Simulation summary

r2SCAN gives the O-doped Cu Σ11(113) grain boundary (interstitial site 1, 3-fold cell) a segregation energy per defect of -0.732 eV, a grain boundary excess energy of -0.0123 J/m2, an excess volume of 0.331 Å and a specific GB resistivity γ of 0.3714 fΩ m².
PET-MAD (a learned potential) predicts that P hopping along O-Si⁴⁺-O at a Si(110)/SiO2 interface, model C (around 30: Si-O-Si 156° and 147°) has a formation energy with respect to the atom in crystalline silicon of 4.47 eV and a reaction energy ΔE for the diffusion step of 0.505 eV.
r2SCAN (VASP, relaxed, arrangements: 3, mesh: 4) predicts that C hopping along Ge(for Si⁰)-Si¹⁺-O at a Si(110)/SiO2 interface, model C (entry 47: Si-Si 2.35 Å, Si-O-Si 141°) at -2.0% strain has a formation energy with respect to the atom in crystalline silicon of 1.88 eV and a reaction energy ΔE for the diffusion step of 1.97 eV.
r2SCAN (VASP, relaxed) gives Sb_Si at the a-Ti0.62Si0.38/Si contact (plane 2, site 1, 4 Si neighbours, sample 2) a segregation energy relative to the bulk of -0.901 eV, an electron barrier height shift of -0.0785 eV and an added volume ΔV from the dopant of 9.99 Å^3.
OrbMol (a learned potential, on PBE0 structures) gives the insertion of SiF2 into Cl3Si-Cl a prereactive complex binding energy of 8.45 kJ/mol, an activation barrier for insertion of 73.75 kJ/mol and a product energy relative to separated reactants of -116.37 kJ/mol.
HSE06 gives interfacial H hopping in Si(001)/SiO2 (model A, charge state +1, path Si⁰-Si¹⁺-O, entry 16: r(Si-Si) = 2.34 Å, θ(Si-O-Si) = 139°) a formation energy referenced to the atom in crystalline Si and the host in the same charge state of -1.13 eV, a reaction energy ΔE for the diffusion step of -0.421 eV and a migration barrier of 1.41 eV.
PET-MAD (a learned potential) gives a Σ3(112) twin boundary in iridium with hydrogen occupying interstitial position 2 and silicon replacing the host atom at the large-volume site a segregation energy per defect of -0.217 eV and an excess volume of 1.28 Å.
PET-OMATPES (a learned potential) predicts that the Σ5(310) grain boundary of Co doped interstitially with S at site 1 has a segregation energy per defect of -1.90 eV, a grain boundary excess energy of -0.115 J/m2 and an excess volume of 0.633 Å.
r2SCAN gives a Σ5(210) grain boundary in Rh with S in hole 1 and F in hole 2 a segregation energy per defect of -1.98 eV, a grain boundary excess energy of -2.45 J/m2, an excess volume of 1.72 Å and a specific GB resistivity γ of 0.9065 fΩ m².
r2SCAN gives a Σ3(111) grain boundary in Mo, second form a grain boundary excess energy of 2.37 J/m2, an excess volume of 0.300 Å and a specific GB resistivity γ of 0.9233 fΩ m².
PET-MAD (a learned potential) gives oxygen on a monolayer of Ni on Zn on Pd(111) at -4% strain an adsorption energy ΔE_O at θ = 1/4 ML of -3.81 eV, a differential O adsorption energy from 1/4 to 1/2 ML of -3.02 eV, a ΔE_ads(O, 1/2 → 1 ML) of -1.47 eV and a ν⊥(O) at 1/4 ML of 472 cm^-1.
PET-MAD (a learned potential) predicts that the P-doped Σ7(111) Cu twist boundary (tight substitutional site) has a segregation energy per defect of -0.119 eV, a grain boundary excess energy of 0.321 J/m2 and an excess volume of 0.427 Å.
r2SCAN (our DFT code, relaxing) predicts that a (11-22) GB in Ru with C inserted in interstice 1 has a segregation energy per defect of -0.949 eV, a grain boundary excess energy of 0.15 J/m2 and an excess volume of 0.290 Å.
PET-MAD (a learned potential, grain ang: 18, relaxed ang: 13) gives the C-decorated Cu Σ5(210) grain boundary (2-fold cell, one C atom in interstitial void 1 and one in void 2) a segregation energy per defect of -1.18 eV and an excess volume of 0.829 Å.
PET-MAD (a learned potential, unrelaxed) predicts that the selenium dopant replacing germanium at site 7 of atomic plane 3 (coordinated by 2 Ge and 2 Si) at the interface between Si0.5Ge0.5 and amorphous Ti0.50(Si,Ge)0.50, wide sample 7 has a segregation energy relative to the bulk of -0.407 eV.
a tunnelling model on HSE06 with spin–orbit coupling predicts that S in a void of the film (site 3, with 3 Ti, 1 Ge and 3 Si as neighbours) at a contact of amorphous Ti0.50(Si,Ge)0.50 on Si0.5Ge0.5, sample 10 has a common logarithm of the specific contact resistance ρc in Ω·cm² of -9.01.